Simulation summary

At the r2SCAN level, La$_{3}$Ga$_{3}$Si [Imm2] shows a 4p orbital population per Ga atom (occupied states) of 2.2, a DOS-weighted average of E − E$_{F}$ over occupied Ga 4p states of -2.03 eV, a 3p orbital population per Si atom (occupied states) of 2.8 and a DOS-weighted average of E − E$_{F}$ over occupied Si 3p states of -2.75 eV.

According to r2SCAN, Sc2VGaC [P4/mmm] has a 3d orbital population per Sc atom (occupied states) of 1.8, a DOS-weighted average of E − E$_{F}$ over occupied Sc 3d states of -2.27 eV, a 3d orbital population per V atom (occupied states) of 3.7, a DOS-weighted average of E − E$_{F}$ over occupied V 3d states of -1.89 eV, a 4s orbital population per Ga atom (occupied states) of 1.3 and a DOS-weighted average of E − E$_{F}$ over occupied Ga 4s states of -6.47 eV.

According to r2SCAN, YMoSi [Pnma] has a 4d orbital population per Y atom (occupied states) of 2.2, a DOS-weighted average of E − E$_{F}$ over occupied Y 4d states of -1.87 eV, a 4d orbital population per Mo atom (occupied states) of 5.3, a DOS-weighted average of E − E$_{F}$ over occupied Mo 4d states of -1.97 eV, a 3p orbital population per Si atom (occupied states) of 3.0 and a DOS-weighted average of E − E$_{F}$ over occupied Si 3p states of -2.56 eV.

According to r2SCAN+U+rVV10, Rb$_{3}$MnCl$_{7}$ [P4/mbm] has a 4p orbital population per Rb atom (occupied states) of 6.0, a centre of gravity of the occupied Rb 4p states with respect to the top of the valence band of -8.74 eV, a 3d orbital population per Mn atom (occupied states) of 5.0, a centre of gravity of the occupied Mn 3d states with respect to the top of the valence band of -4.11 eV, a 3p orbital population per Cl atom (occupied states) of 5.5 and a centre of gravity of the occupied Cl 3p states with respect to the top of the valence band of -1.58 eV.

According to r2SCAN+rVV10, C10H14MnO9 [P-1] has a 2p orbital population per O atom (occupied states) of 4.7 and a centre of gravity of the occupied O 2p states with respect to the top of the valence band of -5.61 eV.

At the r2SCAN+U level, Sr$_{2}$YFe$_{2}$GaO$_{7}$ [Cc] shows a 4d orbital population per Y atom (occupied states) of 1.2, a centre of gravity of the occupied Y 4d states with respect to the top of the valence band of -4.00 eV, a 3d orbital population per Fe atom (occupied states) of 6.2, a centre of gravity of the occupied Fe 3d states with respect to the top of the valence band of -3.51 eV, a 4s orbital population per Ga atom (occupied states) of 0.5 and a centre of gravity of the occupied Ga 4s states with respect to the top of the valence band of -7.34 eV.

At the r2SCAN level, MgMn$_{3}$Rh$_{4}$ [Pmmm] shows a 3d orbital population per Mn atom (occupied states) of 5.5, a DOS-weighted average of E − E$_{F}$ over occupied Mn 3d states of -2.60 eV, a 4d orbital population per Rh atom (occupied states) of 8.5 and a DOS-weighted average of E − E$_{F}$ over occupied Rh 4d states of -2.37 eV.

At the r2SCAN+rVV10 level, Sr2Au4SnSb3 [P-4m2] shows a 5s orbital population per Sb atom (occupied states) of 1.8, a DOS-weighted average of E − E$_{F}$ over occupied Sb 5s states of -9.83 eV, a 5p orbital population per Sb atom (occupied states) of 3.9 and a DOS-weighted average of E − E$_{F}$ over occupied Sb 5p states of -3.55 eV.

At the r2SCAN level, Ca$_{2}$Ir$_{3}$PtGa$_{4}$ [P$\bar{4}$m2] shows a 4p orbital population per Ga atom (occupied states) of 2.3 and a DOS-weighted average of E − E$_{F}$ over occupied Ga 4p states of -3.57 eV.

According to r2SCAN+rVV10, Cs2PbCe2Se6 [#12] has a 4f orbital population per Ce atom (occupied states) of 1.0, a centre of gravity of the occupied Ce 4f states with respect to the top of the valence band of -0.68 eV, a 4p orbital population per Se atom (occupied states) of 4.6 and a centre of gravity of the occupied Se 4p states with respect to the top of the valence band of -1.36 eV.

According to r2SCAN+rVV10, BaPt2Se3 [P41212] has a 5p orbital population per Ba atom (occupied states) of 6.0, a centre of gravity of the occupied Ba 5p states with respect to the top of the valence band of -13.31 eV, a 5d orbital population per Pt atom (occupied states) of 8.8, a centre of gravity of the occupied Pt 5d states with respect to the top of the valence band of -2.85 eV, a 4p orbital population per Se atom (occupied states) of 4.6 and a centre of gravity of the occupied Se 4p states with respect to the top of the valence band of -3.15 eV.

According to r2SCAN+rVV10, C$_{2}$H$_{8}$NBr [P2$_{1}$/m] has a 2p orbital population per C atom (occupied states) of 3.1, a centre of gravity of the occupied C 2p states with respect to the top of the valence band of -4.52 eV, a 1s orbital population per H atom (occupied states) of 0.6, a centre of gravity of the occupied H 1s states with respect to the top of the valence band of -5.50 eV, a 2p orbital population per N atom (occupied states) of 3.9 and a centre of gravity of the occupied N 2p states with respect to the top of the valence band of -7.50 eV.

At the r2SCAN+rVV10 level, Ca(OH)Cl·4H2O [P-1] shows a 2p orbital population per O atom (occupied states) of 5.1, a centre of gravity of the occupied O 2p states with respect to the top of the valence band of -3.35 eV, a 1s orbital population per H atom (occupied states) of 0.4, a centre of gravity of the occupied H 1s states with respect to the top of the valence band of -6.29 eV, a 3p orbital population per Cl atom (occupied states) of 5.7 and a centre of gravity of the occupied Cl 3p states with respect to the top of the valence band of -0.45 eV.

At the r2SCAN level, Sc$_{5}$Rh$_{3}$ [P6$_{3}$/mcm] shows a 3d orbital population per Sc atom (occupied states) of 1.8, a DOS-weighted average of E − E$_{F}$ over occupied Sc 3d states of -2.04 eV, a 4d orbital population per Rh atom (occupied states) of 8.5 and a DOS-weighted average of E − E$_{F}$ over occupied Rh 4d states of -2.80 eV.

At the r2SCAN level, TaNi$_{2}$B$_{2}$ [I4/mmm] shows a 5d orbital population per Ta atom (occupied states) of 3.9, a DOS-weighted average of E − E$_{F}$ over occupied Ta 5d states of -3.76 eV, a 3d orbital population per Ni atom (occupied states) of 8.7, a DOS-weighted average of E − E$_{F}$ over occupied Ni 3d states of -2.94 eV, a 2p orbital population per B atom (occupied states) of 2.8 and a DOS-weighted average of E − E$_{F}$ over occupied B 2p states of -4.81 eV.

At the r2SCAN level, La$_{5}$AgGa$_{2}$ [I4/mcm] shows a 5d orbital population per La atom (occupied states) of 2.2, a DOS-weighted average of E − E$_{F}$ over occupied La 5d states of -1.22 eV, a 4f orbital population per La atom (occupied states) of 0.1, a DOS-weighted average of E − E$_{F}$ over occupied La 4f states of -0.89 eV, a 4d orbital population per Ag atom (occupied states) of 9.7 and a DOS-weighted average of E − E$_{F}$ over occupied Ag 4d states of -4.96 eV.

According to r2SCAN, RhF4 [Fdd2] has a 4d orbital population per Rh atom (occupied states) of 6.7, a centre of gravity of the occupied Rh 4d states with respect to the top of the valence band of -3.41 eV, a 2p orbital population per F atom (occupied states) of 5.4 and a centre of gravity of the occupied F 2p states with respect to the top of the valence band of -4.06 eV.

At the r2SCAN level, LiZrPt [Cmcm] shows a 4d orbital population per Zr atom (occupied states) of 3.0, a DOS-weighted average of E − E$_{F}$ over occupied Zr 4d states of -2.47 eV, a 5d orbital population per Pt atom (occupied states) of 8.9 and a DOS-weighted average of E − E$_{F}$ over occupied Pt 5d states of -4.02 eV.

At the r2SCAN level, Hf$_{2}$GaAl [P2$_{1}$/m] shows a 3p orbital population per Al atom (occupied states) of 2.2 and a DOS-weighted average of E − E$_{F}$ over occupied Al 3p states of -3.03 eV.

At the r2SCAN level, LaRhZn$_{11}$ [C2/m] shows a 5d orbital population per La atom (occupied states) of 3.3, a DOS-weighted average of E − E$_{F}$ over occupied La 5d states of -2.19 eV, a 4f orbital population per La atom (occupied states) of 0.2, a DOS-weighted average of E − E$_{F}$ over occupied La 4f states of -1.87 eV, a 4d orbital population per Rh atom (occupied states) of 8.8 and a DOS-weighted average of E − E$_{F}$ over occupied Rh 4d states of -2.54 eV.

According to r2SCAN+rVV10, TlNpSe$_{2}$F [P2$_{1}$/m] has a 6s orbital population per Tl atom (occupied states) of 1.9, a centre of gravity of the occupied Tl 6s states with respect to the top of the valence band of -3.74 eV, a 6p orbital population per Tl atom (occupied states) of 0.7, a centre of gravity of the occupied Tl 6p states with respect to the top of the valence band of -3.07 eV, a 6d orbital population per Np atom (occupied states) of 1.9 and a centre of gravity of the occupied Np 6d states with respect to the top of the valence band of -2.88 eV.

According to r2SCAN, EuRuGe [P4/nmm] has a 5d orbital population per Eu atom (occupied states) of 1.6, a DOS-weighted average of E − E$_{F}$ over occupied Eu 5d states of -2.69 eV, a 4f orbital population per Eu atom (occupied states) of 6.8, a DOS-weighted average of E − E$_{F}$ over occupied Eu 4f states of -0.42 eV, a 4d orbital population per Ru atom (occupied states) of 7.4 and a DOS-weighted average of E − E$_{F}$ over occupied Ru 4d states of -2.22 eV.

At the r2SCAN level, UCu$_{4}$Au [F$\bar{4}$3m] shows a 6d orbital population per U atom (occupied states) of 3.4, a DOS-weighted average of E − E$_{F}$ over occupied U 6d states of -3.24 eV, a 5f orbital population per U atom (occupied states) of 3.0, a DOS-weighted average of E − E$_{F}$ over occupied U 5f states of -0.55 eV, a 3d orbital population per Cu atom (occupied states) of 9.7 and a DOS-weighted average of E − E$_{F}$ over occupied Cu 3d states of -3.18 eV.

At the r2SCAN level, Sc$_{2}$Zn$_{15}$Ga$_{2}$ [R$\bar{3}$m] shows a 4p orbital population per Ga atom (occupied states) of 3.2 and a DOS-weighted average of E − E$_{F}$ over occupied Ga 4p states of -4.03 eV.

According to r2SCAN, MnCoRh2 [P4/mmm] has a 3d orbital population per Mn atom (occupied states) of 5.5, a DOS-weighted average of E − E$_{F}$ over occupied Mn 3d states of -2.66 eV, a 3d orbital population per Co atom (occupied states) of 7.5, a DOS-weighted average of E − E$_{F}$ over occupied Co 3d states of -3.36 eV, a 4d orbital population per Rh atom (occupied states) of 8.4 and a DOS-weighted average of E − E$_{F}$ over occupied Rh 4d states of -2.77 eV.

At the r2SCAN level, SrMgAgGe$_{2}$ [I$\bar{4}$m2] shows a 4d orbital population per Ag atom (occupied states) of 9.8, a DOS-weighted average of E − E$_{F}$ over occupied Ag 4d states of -5.17 eV, a 4s orbital population per Ge atom (occupied states) of 1.6, a DOS-weighted average of E − E$_{F}$ over occupied Ge 4s states of -8.66 eV, a 4p orbital population per Ge atom (occupied states) of 3.7 and a DOS-weighted average of E − E$_{F}$ over occupied Ge 4p states of -2.53 eV.

According to r2SCAN+rVV10, Bi4(P2Se6)3 [P-1] has a 6s orbital population per Bi atom (occupied states) of 2.0, a centre of gravity of the occupied Bi 6s states with respect to the top of the valence band of -10.24 eV, a 6p orbital population per Bi atom (occupied states) of 2.3, a 3p orbital population per P atom (occupied states) of 3.0, a 4p orbital population per Se atom (occupied states) of 4.4 and a centre of gravity of the occupied Se 4p states with respect to the top of the valence band of -2.20 eV.

According to r2SCAN, La$_{8}$RhGa$_{2}$ [C2/m] has a 5d orbital population per La atom (occupied states) of 2.2, a DOS-weighted average of E − E$_{F}$ over occupied La 5d states of -1.34 eV, a 4f orbital population per La atom (occupied states) of 0.1, a DOS-weighted average of E − E$_{F}$ over occupied La 4f states of -1.07 eV, a 4d orbital population per Rh atom (occupied states) of 8.3 and a DOS-weighted average of E − E$_{F}$ over occupied Rh 4d states of -2.59 eV.

At the r2SCAN level, Ga$_{6}$Al [P4/nbm] shows a 4s orbital population per Ga atom (occupied states) of 1.1, a DOS-weighted average of E − E$_{F}$ over occupied Ga 4s states of -6.05 eV, a 4p orbital population per Ga atom (occupied states) of 2.0, a DOS-weighted average of E − E$_{F}$ over occupied Ga 4p states of -4.00 eV, a 3p orbital population per Al atom (occupied states) of 1.5 and a DOS-weighted average of E − E$_{F}$ over occupied Al 3p states of -4.04 eV.

At the r2SCAN+rVV10 level, C8H5ClN2O6 [P-1] shows a 2p orbital population per N atom (occupied states) of 1.9, a centre of gravity of the occupied N 2p states with respect to the top of the valence band of -7.29 eV, a 3p orbital population per Cl atom (occupied states) of 5.0 and a centre of gravity of the occupied Cl 3p states with respect to the top of the valence band of -2.83 eV.

At the r2SCAN+rVV10 level, K$_{4}$Ce$_{3}$AcSe$_{8}$ [R$\bar{3}$m] shows a 3p orbital population per K atom (occupied states) of 6.0, a centre of gravity of the occupied K 3p states with respect to the top of the valence band of -14.27 eV, a 5d orbital population per Ce atom (occupied states) of 1.7, a 4f orbital population per Ce atom (occupied states) of 1.2, a centre of gravity of the occupied Ce 4f states with respect to the top of the valence band of -0.23 eV and a 6d orbital population per Ac atom (occupied states) of 1.8.

At the r2SCAN level, MnFe$_{4}$Al$_{3}$ [P4/mmm] shows a 3d orbital population per Mn atom (occupied states) of 5.7, a DOS-weighted average of E − E$_{F}$ over occupied Mn 3d states of -2.86 eV, a 3d orbital population per Fe atom (occupied states) of 6.8, a DOS-weighted average of E − E$_{F}$ over occupied Fe 3d states of -2.86 eV, a 3p orbital population per Al atom (occupied states) of 2.5 and a DOS-weighted average of E − E$_{F}$ over occupied Al 3p states of -4.30 eV.